Computed values

vdW-DF2 predicts that a neutral S interstitial in CrSCl in Pmmn (24-atom cell) has a M_tot per cell of 24 Bohr magnetons and a highest spin moment of any atom of 2.896 Bohr magnetons. rMS-RPBEl predicts that rubidium-site radium in RbTlS in R3m, No. 160 (1 in every 12 substituted) has a M_tot per cell of 0.999 Bohr magnetons and a highest spin moment of any atom of 0.085 Bohr magnetons. PBEsol predicts that iodine-site tellurium in Li3BrI2 in Imm2, No. 44 (1 in every 18 substituted) has a M_tot per cell of 1 Bohr magnetons and a highest spin moment of any atom of 0.439 Bohr magnetons. PBEsol predicts that Ta substituting for Ti (site 3 of 3) in Li2Ti3O7 in P21/m (1 in 12) (remark: doubtful) has a M_tot per cell of 0.333 Bohr magnetons and a highest spin moment of any atom of 0.048 Bohr magnetons. TASK gives Pb substituting for Tl in CsHgTlCl6 in P312 (1 in 6) a M_tot per cell of 1 Bohr magnetons and a highest spin moment of any atom of 0.231 Bohr magnetons. DSH predicts that silver-site nickel (site 1 of 3) in Ag6TaNbTe8 in P-4m2, No. 115 (1 in every 12 substituted) has a M_tot per cell of 1 Bohr magnetons and a highest spin moment of any atom of 1.062 Bohr magnetons. r²SCAN predicts that sulfur-site antimony (site 2 of 2) in Sc3InS6 in R3, No. 146 (1 in every 24 substituted) has a M_tot per cell of 1 Bohr magnetons and a highest spin moment of any atom of 0.353 Bohr magnetons. PBEsol predicts that oxygen-site arsenic (site 1 of 4) in Ba2MgO3 in C2/c, No. 15 (1 in every 12 substituted) (remark: doubtful) has a M_tot per cell of 0.500 Bohr magnetons and a highest spin moment of any atom of 0.195 Bohr magnetons. r²SCAN gives molybdenum-site cobalt in scheelite-type SrMoO4 (1 in every 8 substituted) (remark: doubtful) a M_tot per cell of 3 Bohr magnetons and a highest spin moment of any atom of 1.754 Bohr magnetons. PBEsol gives nickel-site lithium (site 1 of 2) in Ni3Au in I4/mmm, No. 139 (Li doping level: 6.67%) (remark: doubtful: the k-mesh, or the interpolation on it, may be too coarse) a M_tot per cell of 7.1 Bohr magnetons. r²SCAN predicts that hafnium-site rhenium in cotunnite HfO2 (1 in every 8 substituted) has a M_tot per cell of 3 Bohr magnetons. PBEsol gives a neutral In vacancy (site 1 of 2) in ScIn4GaN6 in P3 (36-atom cell) a M_tot per cell of 3 Bohr magnetons and a highest spin moment of any atom of 0.559 Bohr magnetons.